cesium iodide (CsI) in Fm-3m, (0 0 1) face, 15.6 Å thin film
functional: PBE
specific surface energy: 0.10 J m⁻²

C40 TaSi2 (0001), 8.7 Å thin film
functional: PBE
remark: doubtful: it includes the strain energy of another functional's geometry
specific surface energy: 2.39 J m⁻²

GeSc2Te4 (1 0 0) in I-4m2, 5.9 Å thin film
functional: PBEsol
remark: doubtful: it includes the strain energy of another functional's geometry
specific surface energy: 0.26 J m⁻²

ordered Ga0.4In0.6As (11-20) in R3m, 8.4 Å thin film
functional: LDA
remark: doubtful: it includes the strain energy of another functional's geometry
specific surface energy: 0.65 J m⁻²

rhombohedral Bi in R-3m, (10-11) surface, 11.3 Å film
functional: PBEsol
specific surface energy: 0.34 J m⁻²
lab value: Bi (phase not stated): mean surface energy 0.55 J/m² (523 K)

hafnium titanium nitride (HfTi2N3) in P-3m1, (10-10) face, 5.3 Å thin film
functional: r²SCAN+SOC
remark: doubtful: it includes the strain energy of another functional's geometry
specific surface energy: 2.80 J m⁻²

FeCoNi intermetallic in Imm2, (0 1 0) face, 3.5 Å thin film
functional: PBEsol
specific surface energy: 2.80 J m⁻²

nickel tin antimonide (Ni3Sn2Sb2) in C2/m, (0 0 1) face, 15.6 Å thin film
functional: PBE
specific surface energy: 0.67 J m⁻²

NiRu intermetallic in P4/mmm, (1 1 0) face, 7.2 Å thin film
functional: vdW-DF-cx
remark: doubtful: it includes the strain energy of another functional's geometry
specific surface energy: 3.13 J m⁻²

CV2 (10-10) in P-3m1, 12.4 Å thin film
functional: PBEsol
specific surface energy: 3.55 J m⁻²

WMoGeSi3 in Amm2, (010) surface, 6.9 Å film
functional: SevenNet-0 (machine-learned potential)
specific surface energy: 1.09 J m⁻²

MgAl in Fd-3m, (001) surface, 10.6 Å film
functional: PET-MAD-S 1.6 (machine-learned potential)
specific surface energy: 0.90 J m⁻²